DFT results

| Crystal | Symmetry | Case | Theory | Remark | Result |
|---|---|---|---|---|---|
| nickel monoaluminide | No. 221 | Au_Ni center | PBEsol on r2SCAN geometries | not checked against measurements | E_sol(Au), μ_Au = E_bulk(Au), μ_Ni = E_bulk(Ni) 1.03 eV |
| excess Sn atom in non-crystalline Si3N4 | - | charge state 0, averaged over the lowest-energy site in each cell | r2SCAN+rVV10 on r2SCAN geometries | not checked against measurements; a learned potential made the glass; the guest binds to a flaw of the glass in some cells | heat of solution relative to bulk Sn 1.76 eV; formation energy with μ_Sn set to the energy of an isolated Sn atom -1.62 eV |